Computed values

GW (G0W0 from PBEsol) predicts that C8H2Cl4O4 (No. 12) (at 6 GPa) has a calculated E_g^dir of 5.008 eV.